Computed values

Task: estimate the optPBE-vdW result for Mg2Y3 (space group P4/mmm).
Answer: power reflection coefficient at 589 nm 57.14 %, refractive index n (λ = 589 nm) 2.665, extinction coefficient κ (λ = 589 nm) 3.382 and extinction coefficient κ (λ = 193 nm) 1.975

Q: What does DFT-PBEsol give for AlO3V (space group P6_3/mmc)?
A: The power reflection coefficient at 589 nm is 15.17 %, the refractive index n (λ = 589 nm) is 2.269, the extinction coefficient κ (λ = 589 nm) is 0.109, the refractive index n (λ = 193 nm) is 2.599 and the extinction coefficient κ (λ = 193 nm) is 1.226.